First-principles data

the AlB2-type YSi2(10-10)/tetragonal Bi2O2Se(103) contact was studied in r2SCAN+rVV10 with HSE06 band edges (remark: this method failed a lab check: a barrier's change between two metals on one substrate), where its Ec − EF at the interface equals -0.09 eV.

Within DFT (r2SCAN), a neutral S vacancy in NaHSO4 (P21/c) (S-rich) is found to have an unrelaxed formation energy E_f of 14.35 eV and a net moment change of 2 Bohr magnetons.

Within r2SCAN with spin–orbit coupling, FeGe2Ni8 (Immm) is found to have an iron orbital moment m_orb for S ∥ a of 0.052 Bohr magnetons and a μ_orb of Fe (spins ∥ b) of 0.051 Bohr magnetons.

The Mössbauer hyperfine parameters of 197Au in AuMgSr2 (Amm2) was studied in DFT (r2SCAN), where its gold quadrupole splitting Δ equals 1.12 mm/s, its EFG Vzz (Au) equals 10.3 ×10²¹ V/m² and its electric field gradient asymmetry η at the gold nucleus equals 0.43.

Within DFT (r2SCAN), Au4CeSi2 (Cmmm) is found to have an EFG Vzz (Si) of 1.36 ×10²¹ V/m².

CuH4O12S2Tb2 (P21/c) (evaluated at temperature T = 300 K) was studied in DFT (r2SCAN), where its lattice thermal conductivity along the b axis equals 2.5 W/m-K and its c-axis lattice thermal conductivity equals 2.7 W/m-K.

Within r2SCAN with spin–orbit coupling, CoMn3Nb2 (P63/mmc) is found to have a magnetic anisotropy constant K of 1.66 MJ/m³ and a magnetocrystalline energy of 0.22 meV per magnetic atom.

AuBr6Mn (C2/m) was studied in r2SCAN+U+rVV10, where its EFG Vzz (Mn) equals -1.32 ×10²¹ V/m², its electric field gradient asymmetry η at the manganese nucleus equals 0.61, its absolute value of the nuclear quadrupole coupling constant of manganese equals 10.5 MHz, its highest-frequency Mn NQR line equals 2.97 MHz, its EFG Vzz (Au) equals 4.64 ×10²¹ V/m² and its electric field gradient asymmetry η at the gold nucleus equals 0.10.

AuCu3La3 (Imm2) was studied in DFT (r2SCAN), where its EFG Vzz (Au) equals 29.8 ×10²¹ V/m², its electric field gradient asymmetry η at the gold nucleus equals 0.40, its absolute value of the nuclear quadrupole coupling constant of gold equals 394 MHz and its highest-frequency Au NQR line equals 202 MHz.

AuCa8Cu2 (Cm) was studied in DFT (r2SCAN), where its EFG Vzz (Au) equals -9.52 ×10²¹ V/m² and its electric field gradient asymmetry η at the gold nucleus equals 0.20.

C_O in α-PbO2-type GeO2 (Pbcn) was studied in r2SCAN with HSE06 band edges, where its transition level ε(2+/4+) measured from the VBM equals 1.65 eV and its transition level ε(2+/4+) measured down from the CBM equals 2.33 eV.

Within DFT (r2SCAN), the Mössbauer hyperfine parameters of 193Ir in IrTi4Zn3 (P4/mmm) is found to have an iridium quadrupole splitting Δ of -0.04 mm/s, an EFG Vzz (Ir) of -0.25 ×10²¹ V/m² and an electric field gradient asymmetry η at the iridium nucleus of 0.00.